Computed values

According to HSE, tetragonal V2Hf3C3N2 (I4/mmm) (on the lattice of Hf3Nb2C3N2) has a theoretical band gap of 0.00 eV.
At the r2SCAN+D3(BJ) level, trigonal AlGa7Te3Se5 (P3m1) shows a volume of 26.7 Å³ per atom.